r2SCAN with HSE06 band edges run on orthorhombic GaAlO3 (Pna21), Al_{i}, in the growth that favours it most (remark: further charges may be stable) finished: midgap formation energy = 0.98 eV
r2SCAN meta-GGA run on monoclinic Li3Mn2Cl8 (C2/m) finished: stiffness constant D in the magnon dispersion E = Dq² = 84 meV Å², exchange stiffness = 1.1 pJ/m
HSE06 + spin-orbit coupling run on tetragonal ordered PtSe0.25S0.75 (P-4m2) finished: intrinsic thermopower at 600 K with a scattering rate proportional to the density of states = -97 uV/K
r2SCAN+rVV10 with HSE06 band edges run on film of BaAgSb (0001) (P63/mmc) on BaMg2Bi2 (0001) (P-3m1) (remark: this method missed its lab check) finished: valence band offset Ev(BaAgSb) − Ev(BaMg2Bi2) = 0.03 eV
r2SCAN meta-GGA run on monoclinic Ni3Rh2Ir2 (C2/m), Ir-193 Moessbauer spectrometry finished: Mössbauer quadrupole splitting of iridium = -0.60 mm/s, iridium electric field gradient (Vzz) = -3.81 ×10²¹ V/m², Ir quadrupolar asymmetry parameter ηQ = 0.33
r2SCAN meta-GGA run on CsPuIrO6 (C2/m), 193Ir Mössbauer spectrum finished: Mössbauer quadrupole splitting of iridium = -2.13 mm/s, iridium electric field gradient (Vzz) = -13.1 ×10²¹ V/m², Ir quadrupolar asymmetry parameter ηQ = 0.58
r2SCAN + spin-orbit coupling run on monoclinic ZrTi2Se4 (C2/m) finished: magnetic anisotropy constant K = 0.094 MJ/m³, magnetic anisotropy energy (MAE) = 0.044 meV per magnetic atom
r2SCAN meta-GGA run on KHg(OCN)3 (Pnma) finished: mercury electric field gradient (Vzz) = -47.0 ×10²¹ V/m², Hg quadrupolar asymmetry parameter ηQ = 0.24
r2SCAN + spin-orbit coupling run on tetragonal Ti2MnPt2CuGa2 (P-4m2) finished: μ_orb of Mn (spins ∥ c) = 0.037 μ_B, Mn orbital moment for magnetization along the a axis = 0.030 μ_B
r2SCAN meta-GGA run on tetragonal BaRuAuP (P4/nmm), Au-197 Moessbauer spectrometry finished: Mössbauer quadrupole splitting of gold = 4.63 mm/s, gold electric field gradient (Vzz) = 43.6 ×10²¹ V/m², Au quadrupolar asymmetry parameter ηQ = 0.00
r2SCAN + spin-orbit coupling run on tetragonal ZrP2S6 (P42/m), p-type transport finished: maximum power factor per unit relaxation time (PF/τ) at 900 K = 36 ×10¹⁰ W/(m K² s)
r2SCAN + spin-orbit coupling run on orthorhombic WCo5Pt6 (Cmmm) finished: magnetic anisotropy constant K = 0.16 MJ/m³, magnetic anisotropy energy (MAE) = 0.033 meV per magnetic atom
r2SCAN+rVV10 run on monoclinic C4H7NO4 (aminosuccinic acid) (P21) finished: one-dimensional r.m.s. amplitude of vibration of carbon atoms at 298 K = 0.122 angstrom, one-dimensional r.m.s. amplitude of vibration of hydrogen atoms at 298 K = 0.182 angstrom, one-dimensional r.m.s. amplitude of vibration of oxygen atoms at 298 K = 0.159 angstrom, one-dimensional r.m.s. amplitude of vibration of nitrogen atoms at 298 K = 0.122 angstrom
r2SCAN+rVV10 run on tetragonal Cs2AuBr4 (P4/mmm), Au-197 Moessbauer spectrometry finished: Mössbauer quadrupole splitting of gold = 2.23 mm/s, gold electric field gradient (Vzz) = 21.1 ×10²¹ V/m², Au quadrupolar asymmetry parameter ηQ = 0.00
DD-RSH-CAM run on monoclinic CuGaTeS (Cc), vanadium on the Cu site finished: (0/+1) level relative to the valence band maximum = 1.99 eV, (0/+1) level's depth below the conduction band minimum = 0.00 eV
r2SCAN+U run on triclinic La2NiIrO6 (P-1) finished: iridium electric field gradient (Vzz) = -30.4 ×10²¹ V/m², Ir quadrupolar asymmetry parameter ηQ = 0.26, magnitude of e²qQ/h at the Ir site = 600 MHz, maximum iridium nuclear quadrupole resonance (NQR) frequency = 303 MHz
r2SCAN meta-GGA run on cubic Fr2AlF6 (Fm-3m) finished: Al–F nearest-neighbor distance = 1.80 angstrom, Fr–F nearest-neighbor distance = 3.27 angstrom
r2SCAN meta-GGA run on orthorhombic MnNiAl12 (Amm2) finished: average Bader charge of Mn = -4.01 e
r2SCAN+rVV10 run on tetragonal BaLaGa (P4/nmm) finished: average Bader charge of Ba = 0.71 e, average Bader charge of La = 0.83 e, average Bader charge of Ga = -1.54 e
r2SCAN+U run on orthorhombic ErVO3 finished: magnetic moment at the vanadium sites with 4f moments omitted = 1.52 μ_B
r2SCAN+rVV10 run on Cs2RhCl6 (Fm-3m) finished: mean Cs Bader volume = 34.4 Å³, mean Rh Bader volume = 12.6 Å³, mean Cl Bader volume = 29.0 Å³
r2SCAN+rVV10 run on Na2MgPaTe4 (P2/m) finished: average volume per atom = 31 Å³ per atom
r2SCAN meta-GGA run on tetragonal Ba2Au5Si2 (P4/mmm) finished: visible transmittance T_vis at a film thickness of 10 nm = 40 %
r2SCAN+rVV10 run on Cu (001) coating on Sr-terminated SrVO3 (001) finished: interface distance d_int = 3.00 angstrom
r2SCAN + spin-orbit coupling run on Sr3MnN3 (P63/m) finished: Mn orbital moment for magnetization along the a axis = 0.001 μ_B
r2SCAN with HSE06 band edges run on TiN on InGaAs2(110) (remark: this method failed a lab check: a barrier's change between two contacts on one III–V crystal; this method failed a lab check: a barrier's change between two nitrides or other such compounds on Si or Ge) finished: electron Schottky barrier = -0.23 eV
r2SCAN meta-GGA run on orthorhombic Ta2NbAu (Cmmm), Au-197 Moessbauer spectrometry finished: Mössbauer quadrupole splitting of gold = -2.76 mm/s, gold electric field gradient (Vzz) = -24.7 ×10²¹ V/m², Au quadrupolar asymmetry parameter ηQ = 0.57
HSE06 + spin-orbit coupling run on trigonal WSeS (tungsten sulfide selenide) (P-3m1) finished: intrinsic a-axis conductivity per unit relaxation time (σa/τ) at T = 600 K = 2.3e-05 ×10¹⁸ per Ω m s, undoped conductivity σ along lattice vector c divided by scattering time τ at 600 K = 1.4e-05 ×10¹⁸ per Ω m s
r2SCAN meta-GGA run on Na4AgAuAs2 (C2/m) finished: gold electric field gradient (Vzz) = -47.9 ×10²¹ V/m², Au quadrupolar asymmetry parameter ηQ = 0.40, magnitude of e²qQ/h at the Au site = 633 MHz, maximum gold nuclear quadrupole resonance (NQR) frequency = 325 MHz
r2SCAN meta-GGA run on tetragonal BaAg6As2 (P4/mmm) finished: visible transmittance T_vis at a film thickness of 10 nm = 37 %
r2SCAN with HSE06 band edges run on ZnO (000-1) contacted by Co2P (remark: this method failed its lab check) finished: electron Schottky barrier = -0.06 eV
HSE06 hybrid DFT run on rhombohedral perovskite lanthanum aluminium oxide, Sr_{La}–Mg_{Al} pair (remark: a level of Mg_Al–Sr_La may be missing) finished: complex binding energy (EF = Ev + Eg/2, energy released on pairing) = -0.13 eV, complex binding energy (n-type limit, EF = Ec, energy released on pairing) = -0.13 eV